DFT results

## As dangling bond (backed by two Ga and one In) with O in place of the As near the interface of Al2O3 on In0.5Ga0.5As(110), 0.6 Å into the In0.5Ga0.5As from interface 1, the upper (110) face of In0.5Ga0.5As against Al2O3
r2SCAN results
remark: one site in one model; one charge is only metastable; the same calculation in HSE06 missed its lab check
transition level above valence band of In0.5Ga0.5As (+1/0): -0.74 eV